1. Ca2Pt4InSn3 [P-4m2, #115]: DFT (r2SCAN) hyperbolic window width 0.00 eV, mean interband ε″ (800–2500 nm) 38
2. La4O4SeS2 [Amm2, #38]: DFT (r2SCAN) second-order elastic constant C11 143 GPa, second-order elastic constant C12 49.6 GPa, second-order elastic constant C13 50.4 GPa, second-order elastic constant C22 176 GPa, second-order elastic constant C23 61.4 GPa, second-order elastic constant C33 121 GPa
3. Ag2Au8Sn [C2/m, #12]: DFT (r2SCAN) modulus of rigidity 21.0 GPa, modulus of elasticity 59.7 GPa, Poisson ratio 0.42, D_calc 16 g/cc, B 129 GPa, universal elastic anisotropy (AU) 0.77
4. Fe3TiO6 [P1, #1]: r2SCAN+U EFG tensor eigenvalue Vzz for Ti 2.17 ×10²¹ V/m², asymmetry parameter of the electric field gradient at Ti 0.29, absolute value of eQV_zz/h at the titanium nucleus 12.9 MHz, highest Ti NQR frequency 2.75 MHz
5. ScTi2GaN [P4/mmm, #123]: DFT (r2SCAN) Sc 3d partial density of states at the Fermi level per eV per Sc atom 0.59, Ti 3d partial density of states at the Fermi level per eV per Ti atom 1.17, Ga 4s partial density of states at the Fermi level per eV per Ga atom 0.007, Ga 4p partial density of states at the Fermi level per eV per Ga atom 0.082, N 2p partial density of states at the Fermi level per eV per N atom 0.049
6. Sc3RhGa3Ge2 [P-62m, #189]: DFT (r2SCAN) lightness (L*) 76, CIELAB a* 3, b* value -4, CIELAB chroma C* 5
7. FrZnBi [P-6m2, #187]: r2SCAN+rVV10 dip position in the reflection spectrum 420 nm, reflectance at the dip minimum 37 %
8. Ba5In2As [I4/mcm, #140]: DFT (r2SCAN) atomic volume 41.3 A^3/atom